Simulation summary

Calculations on vanadium (V, which isn't a vacancy) on Fe's site in bcc Fe (Im-3m) with GGA-PBEsol (remark: the same calculation in RPBE missed its lab check) yield a diagonal component of the isotropic elastic dipole tensor, P11 = P22 = P33 (positive for lattice expansion) of 3.0 eV.
With transition-state theory on r2SCAN+rVV10, we obtain for Mo(CO)6 adsorbed on a full inhibitor layer of acetic acid (bound by AcOH + OH* → C2H3O2* + H2O; 5.4 per nm²) on amorphous Al2O3 with 7.2 OH per nm² (1.11 nm² cell, gas at 10 Pa) (remark: not checked against measurements; one patch of a glass that a learned potential made; the reference layer relaxed to a lower form; the slab has a lower form; with estimated vibrations) a log10 of the fractional coverage of physisorbed or chemisorbed intact molecules in equilibrium with the gas at 250 °C, not counting reactions of -7.9.
With r2SCAN+rVV10, we obtain for a surface Mo atom (bonded to 10 Mo, and to O of the adsorbate; 0.1 Å above the adsorbate-free surface's top heavy atom) beside intact adsorbed SiMe3(OMe) on bare Mo(110) surface (at a coverage of 0.89/nm²) a shortest Mo–Mo bond length of 2.72 Å, a longest Mo–Mo bond length of 3.19 Å and a Mo–O(ads) bond length of 2.32 Å.
Calculations on an In atom (neighbours O at 2.06, 2.10, 2.13, 2.14 and 2.40 Å; nearest metal Ga at 3.22 Å) in reduced-density amorphous InGaZnO4 (ρ = 5.53 g cm⁻³) (quenched, defect-free, sample ID 6) with r2SCAN ΔSCF (remark: not checked against measurements; a learned potential made the glass) yield an In 3d BE shift vs. mean In BE of the defect-free film of 0.06 eV.